Calculated properties

Calculations on rutile O$_2$V (+2% strain along [110], no Poisson relaxation) with BEEF-vdW yield a net magnetic moment μ of 0.33 μB/atom.